DFT results

compound  space group  system  theory  result
Mg4Zn2As2Te3  R-3m  -  r2SCAN+rVV10  density 5.08 g/cm3; energy relative to competing phases 20 meV per atom; E_coh per atom 2.94 eV/atom
triclinic Lu₇HfW₁₁SbO₄₈  P1, No. 1  neutral oxygen-site vacancy, oxygen-rich environment  DFT-r2SCAN  defect formation energy 1.67 eV